Calculated properties

According to r2SCAN meta-GGA, Re5NiOs4 (Pmma) has a net magnetic moment of 0.00 μB/atom.
At the r2SCAN with the gap of HSE06, with independent particles level, La2SrSe2S2 (Pnma) shows a film's extinction coefficient k at 248 nm of 1.28 and a film's refractive index n at 248 nm of 2.64.
According to r2SCAN, from the optical spectrum, Mo4KO6 (P4/mbm) has a plasma energy of the free electrons of 2.24 eV.
According to r2SCAN meta-GGA, Sr2C12HF (P-6m2) has a formation energy of -0.49 eV/atom.
According to r2SCAN+rVV10, Au2Ta (I4/mmm) has a plasma frequency along a of 4.29 eV, a plasma frequency along b of 4.29 eV, a plasma frequency along c of 4.48 eV and a highest plasma frequency of any direction of 4.48 eV.
At the B3LYP level, Ga2Ti8GeO21 (Imm2) shows a calculated band gap of 4.95 eV.
At the DFT-LDA level, TiSc4O8 (Amm2) shows a volume of 12.3 Å³/atom.
At the r2SCAN meta-GGA level, HgSrBaGe (F-43m) shows a Debye mean of the sound speeds of 2.06 km/s, a highest sound speed in any direction of 3.21 km/s, a lowest sound speed in any direction of 1.81 km/s, an acoustic impedance of a polycrystal of 20.2 MRayl and a least lattice thermal conductivity at 300 K by Cahill's model of 0.37 W/(m K).
According to r2SCAN+U, Ni2Er3Sb3O14 (C2) (remark: 4f moments left out) has a largest atomic moment of 1.71 μB, a magnetisation of 0.00 T and a lead of parallel spins over the best other order of -2 meV per magnetic atom.
At the r2SCAN meta-GGA level, the (0001) surface of PtTl (P6/mmm) shows a work function of 3.79 eV.
At the r2SCAN+rVV10 level, thulium disulfide (112) (P4/nmm) (remark: perhaps lowered by a distortion) shows a surface energy of 0.79 J/m2.
At the HSE06 hybrid DFT level, CuLiH2 (P-4m2) shows a calculated band gap of 1.41 eV.
According to HSE06+D3, SnMgNa2 (P6_3/mmc) has a formation energy of -0.28 eV/atom.
According to HSE06 hybrid DFT, SrCdO2 (R-3m) has a calculated band gap of 3.16 eV.
According to HSE06 hybrid DFT, MgCdSi2As4 (I-4) has a lattice thermal conductivity along a at 300 K by the Boltzmann equation in HSE06 of 10.95 W/(m K), a lattice thermal conductivity along b at 300 K by the Boltzmann equation in HSE06 of 10.95 W/(m K), a lattice thermal conductivity along c at 300 K by the Boltzmann equation in HSE06 of 9.70 W/(m K), a free path beyond which half of the heat is carried at 300 K by the Boltzmann equation in HSE06 of 277.2 nm, a mean lattice thermal conductivity with one isotope of each element at 300 K by the Boltzmann equation in HSE06 of 10.73 W/(m K) and a share of the heat-carrying phonons' scattering that is by four-phonon collisions at 300 K by the Boltzmann equation in HSE06 of 10.6 %.
According to r2SCANh, ZrHfSr2Se2S4 (P2_1/m) has a formation energy of -2.05 eV/atom.
At the r2SCAN+rVV10 level, Sr14Ge11N6 (Pmmn) shows a calculated band gap of 0.00 eV.
At the vdW-DF-cx level, Nb2HfS9 (P2_1/m) shows a volume of 18.2 Å³/atom.
According to r2SCAN+U, the (011) surface of CaMnAlF7 (P2/m) has an ionization energy of 6.34 eV.
At the r2SCAN meta-GGA level, MgGeSe2 (10-14) (R-3m) shows an ionization energy of 4.52 eV.
At the r2SCAN+rVV10 level, Bi4Ba2CsO12 (P4/mmm) shows a formation energy of -1.59 eV/atom.
According to r2SCAN+rVV10, the (10-14) surface of MgNiO3 (R-3) (no spin) (remark: may be polar) has a surface energy of 2.00 J/m2.
At the r2SCAN meta-GGA level, Nb2AlGdO6 (001) (C2/m) (remark: may be polar) shows a surface energy of 2.14 J/m2.
According to r2SCAN+rVV10, InSbS (Pbam) has a shear modulus of 13 GPa and a Young's modulus of 32 GPa.